First-principles data

According to a constant relaxation time in PBEsol with spin-orbit coupling, zinc-blende HgSe (F-43m) (temperature: 300, doping: 20) has a constant-relaxation-time thermoelectric power for 10²⁰ electrons/cm³ at 300 K of -35 uV/K and a Seebeck coefficient at 300 K and a hole concentration of 10²⁰ cm⁻³ in the constant relaxation time approximation of 113 uV/K. At the r2SCAN+rVV10 level, CsH2P (Amm2) shows a volumetric mass density of 3.20 g cm⁻³, an energy above the convex hull of competing phases of -65 meV/atom and a cohesive energy of the solid of 2.65 eV atom⁻¹. At the r2SCAN+rVV10 level, Ni2Te2Ti (C2/m) shows a volumetric mass density of 6.92 g cm⁻³, a cohesive energy of the solid of 4.46 eV atom⁻¹ and a DOS at EF of 0.111 per eV per atom. According to r2SCAN+rVV10, ClH2NZn (I2_12_12_1) has a volumetric mass density of 3.00 g cm⁻³, an energy above the convex hull of competing phases of -33 meV/atom and a cohesive energy of the solid of 3.27 eV atom⁻¹.